Task: estimate the HSE06@PBE result for AgInPCl in P3m1 (ε$_{biax}$ = +4.5% in the (10-10) plane).
Answer: theoretical band gap 1.32 eV